formula & system & theory & remark & work function difference (coated minus uncoated) [eV] \\
\hline
bare Ir(111) surface & ordered monolayer of the carboxylic acid C13H23F3O2 (R-COOH → RCOO* + ½ H2, R = 12,12,12-trifluorododecyl), 3.93 molecules/nm², 1 per cell & r2SCAN+rVV10 on rev-vdW-DF2 geometries & this kind of calculation missed its lab check; such changes were mostly too negative & -0.81 \\